DFT results

Ge3TeSe8 in R-3m, on the lattice of Sn3TeSe8 by r²SCAN+rVV10 (remark: without LO-TO splitting) -> top zone-centre optical mode 257 1/cm
trigonal TaHfN2 in No. 164 by DFT-PBEsol (remark: without LO-TO splitting) -> top zone-centre optical mode 513 1/cm
cubic Ni2Ti in No. 227 by DFT-HSE06 (remark: without LO-TO splitting) -> top zone-centre optical mode 418 1/cm
tetragonal AlIr2Mo in No. 123, on the lattice of MoNi2Al by MACE-MPA-0 (machine-learned potential) (remark: without LO-TO splitting) -> top zone-centre optical mode 464 1/cm
orthorhombic AlNiMo in No. 74 by PET-OMat-S (machine-learned potential) (remark: without LO-TO splitting) -> top zone-centre optical mode 567 1/cm
tetragonal CuAg2 in No. 129 by DFT-r2SCAN (remark: without LO-TO splitting) -> top zone-centre optical mode 209 1/cm
La2Rh2Ag in P2/m by DFT-HSE06 (remark: without LO-TO splitting) -> top zone-centre optical mode 159 1/cm
cubic zirconia by DFT (LDA) (remark: without LO-TO splitting) -> top zone-centre optical mode 592 1/cm [lab value: ZrO2 (monoclinic, P21/c): highest zone-centre phonon 757 cm⁻¹ (highest Raman-active mode, Raman spectroscopy)]
InGa3Te2S2 in P3m1, +3.38% shear strain between [1-100] and [11-20] by r²SCAN+D3(BJ) (remark: without LO-TO splitting) -> top zone-centre optical mode 304 1/cm
hexagonal close-packed ruthenium by GFN1-xTB (tight binding) (remark: without LO-TO splitting) -> top zone-centre optical mode 199 1/cm
tetragonal Au4AgBa2As3 in No. 115 by DFT-r2SCAN (remark: without LO-TO splitting) -> top zone-centre optical mode 184 1/cm
tetragonal Cu2SrSiSe4 in No. 121 by DFT-r2SCAN (remark: without LO-TO splitting) -> top zone-centre optical mode 414 1/cm
trigonal ScGeIO6 in No. 149, on the lattice of ScPbIO6 by HISS (remark: without LO-TO splitting) -> top zone-centre optical mode 722 1/cm
rhombohedral AgBa2NaBr6 in No. 146 by DFT-r2SCAN (remark: without LO-TO splitting) -> top zone-centre optical mode 161 1/cm
cubic ZnRu2W in No. 225, at 10 GPa by DFT-HSE06 (remark: without LO-TO splitting) -> top zone-centre optical mode 276 1/cm
trigonal PtTiS2Se2 in No. 156, -1% uniaxial strain along [1-100] by r²SCAN+D3(BJ) (remark: without LO-TO splitting) -> top zone-centre optical mode 350 1/cm
alpha-Ti in P63/mmc, +1% uniaxial strain along [11-20], other dimensions held by MACE-MPA-0 (machine-learned potential) (remark: without LO-TO splitting) -> top zone-centre optical mode 112 1/cm
tetragonal ZrHf2GeO8 in No. 82 by MACE-MPA-0 (machine-learned potential) (remark: without LO-TO splitting) -> top zone-centre optical mode 718 1/cm
SrSnH6 in Fm-3m by DFT-HSE06 (remark: without LO-TO splitting) -> top zone-centre optical mode 1841 1/cm
trigonal Ti2N2S in No. 164 by DFT-r2SCAN (remark: without LO-TO splitting) -> top zone-centre optical mode 616 1/cm
zinc-blende beryllium sulfide in No. 216, +3% biaxial strain in the (001) plane by DFT-r2SCAN (remark: without LO-TO splitting) -> top zone-centre optical mode 532 1/cm
tetragonal GaInNa2Se4 in No. 82, at 1 GPa by DFT-PBEsol (remark: doubtful: it relaxed to a cell whose proportions differ from the given one's by over 8%; without LO-TO splitting) -> top zone-centre optical mode 258 1/cm
rhombohedral Mg2GeZn2O5 in No. 160 by DFT-PBEsol (remark: without LO-TO splitting) -> top zone-centre optical mode 584 1/cm
Ca2SnO4 in Pbam, +1.5% biaxial strain in the (001) plane by DFT-PBEsol (remark: without LO-TO splitting) -> top zone-centre optical mode 585 1/cm
tetragonal PdLaGe in No. 109 by PET-OMat-S (machine-learned potential) (remark: without LO-TO splitting) -> top zone-centre optical mode 215 1/cm
B1 zirconium carbide, +3% biaxial strain in the (110) plane by DFT-HSE06 (remark: without LO-TO splitting) -> top zone-centre optical mode 409 1/cm [lab value: unstrained ZrC (Fm-3m): zone-centre TO phonon 13 THz, or 434 cm⁻¹ (zone-centre optical mode, TO and LO not distinguished)]
In5P2As3 in Cm, at 6 GPa by MACE-MPA-0 (machine-learned potential) (remark: without LO-TO splitting) -> top zone-centre optical mode 350 1/cm
Be2SnGeP4 in I-4, -1.5% biaxial strain in the (001) plane, other dimensions held by PET-OMat-S+D3(BJ) (machine-learned potential) (remark: without LO-TO splitting) -> top zone-centre optical mode 661 1/cm
trigonal TiZnTeO6 in No. 149 by DFT-r2SCAN (remark: without LO-TO splitting) -> top zone-centre optical mode 682 1/cm
cubic InPdTiMg in No. 216 by DFT-PBEsol (remark: without LO-TO splitting) -> top zone-centre optical mode 262 1/cm
1T-hafnium diselenide, -0.8% uniaxial strain along [1-100] by rVV10 (remark: without LO-TO splitting) -> top zone-centre optical mode 208 1/cm
orthorhombic Al9Nb2Ti in No. 69, at 5 GPa by DFT-r2SCAN (remark: without LO-TO splitting) -> top zone-centre optical mode 407 1/cm